Calculated properties

HSE gives V_O defect in amorphous Ga-Zn oxide, Ga/Zn = 1/1 (remark: a learned potential made the glass; not checked against measurements; the RPA puts such levels lower in energy) a spread (σ) between samples of the ε(+2/0) level, each charge at its own most stable site of 0.17 eV.